When ordered Mg-for-Ge substitution (1 per 16 Ge sites) in germanium (Ge) [Fd-3m] (cell formula Ge15Mg, SG F-43m, charge 0, tensile axis [111], other σ_ij = 0) is calculated with r2SCAN, the deformation energy ΔE at 1% strain in tension is 0.7 meV/atom, the deformation energy ΔE at 2.5% strain in tension is 4.1 meV/atom, the deformation energy ΔE at 5% strain in tension is 15.7 meV/atom, the deformation energy ΔE at 7.5% strain in tension is 34.5 meV/atom, the deformation energy ΔE at 10% strain in tension is 60.8 meV/atom and the deformation energy ΔE at 12.5% strain in tension is 93.4 meV/atom.
We ran r2SCAN on ruthenium dioxide (RuO2) [P42/mnm] (rutile type, tensile loading in the [001] direction, transverse and shear stresses relaxed) (remark: past the first instability in r2SCAN) and found that its deformation energy ΔE at 25% strain in tension is 611.5 meV/atom.
When equiatomic iron-cobalt (CoFe) [Pm-3m] (under [100] uniaxial tensile stress) is calculated with PBEsol, the deformation energy ΔE at 12.5% strain in tension is 56.1 meV/atom, the deformation energy ΔE at 13.1% strain in tension is 60.0 meV/atom, the deformation energy ΔE at 13.8% strain in tension is 63.8 meV/atom and the deformation energy ΔE at 15% strain in tension is 70.9 meV/atom.
When tungsten (W) [Pm-3n] (A15-type, sheared along [010] on the (001) plane, remaining stresses relaxed to zero) is calculated with r2SCAN, the E_strain at shear strain γ = 21% is 233.3 meV/atom, the E_strain at shear strain γ = 24.5% is 310.4 meV/atom, the E_strain at shear strain γ = 28% is 391.3 meV/atom, the E_strain at shear strain γ = 31.5% is 472.3 meV/atom, the E_strain at shear strain γ = 35% is 552.4 meV/atom and the E_strain at shear strain γ = 38.5% is 631.4 meV/atom.
When RhAl [Pm-3m] (in tension along [100], other stresses relaxed) is calculated with r2SCAN, the deformation energy ΔE at 1% strain in tension is 1.2 meV/atom, the deformation energy ΔE at 2.5% strain in tension is 6.1 meV/atom, the deformation energy ΔE at 5% strain in tension is 18.5 meV/atom, the deformation energy ΔE at 7.5% strain in tension is 35.1 meV/atom, the deformation energy ΔE at 10% strain in tension is 57.3 meV/atom and the deformation energy ΔE at 12.5% strain in tension is 84.1 meV/atom.
We ran r2SCAN on tantalum disilicide (TaSi2) [P6222] (C40 crystal, stretched in the [2-1-10] direction, cell otherwise free to relax) and found that its deformation energy ΔE at 1% strain in tension is 1.5 meV/atom, its deformation energy ΔE at 2.5% strain in tension is 9.4 meV/atom, its deformation energy ΔE at 5% strain in tension is 35.1 meV/atom, its deformation energy ΔE at 7.5% strain in tension is 73.9 meV/atom, its deformation energy ΔE at 10% strain in tension is 122.8 meV/atom and its deformation energy ΔE at 12.5% strain in tension is 179.1 meV/atom.